Simulation summary

crystal	case	functional	remark	log10(k/s⁻¹) from the adsorbed state at 400 °C	log10(k/s⁻¹) from the adsorbed state at 600 °C	log10(k/s⁻¹) from the adsorbed state at 800 °C	log10(k/s⁻¹) from the adsorbed state at 1000 °C
clean Si(001)-(2×1)	reaction AsH2C(CH3)3(g) → AsHC(CH3)3* + H* (dissociative adsorption) at the two atoms of one dimer (bare Si and bare Si), 2.36 nm² cell	transition-state theory on HSE06-D3(BJ)//r2SCAN+rVV10	r2SCAN+rVV10 missed its lab check on barriers	8.6	9.6	10.3	10.7